compound & system & functional & remark & mean length of the stretching bonds [Å] \\
\hline
hydrogen-covered 2×1 silicon (001) surface & band of the Si-H stretch of SiH2 bonded to two Si (the lower in wavenumber of 2 such; one mode per cell) at the reacting site before the step H* + H* → H2(g) (with one atom from each of two neighbouring top atoms that aren't dimerised (SiH-H and GeH-H); each site atom also has an outer H), 2.4 nm² supercell & rev-vdW-DF2 & - & 1.505 \\
(101) surface of α-cristobalite SiO$_{2}$ with 4.9 NH$_{2}$ groups per nm² & band of the C-H stretch of CH3 bonded to N (the lower in wavenumber of 2 such; one mode per cell) at the reacting site after the step N-H* + Hf(NEtMe)4 → N-Hf(NEtMe)3* + HNEtMe, 1.6 nm² supercell & GGA-PBEsol & one of several forms of this termination; the product may have lower forms & 1.115 \\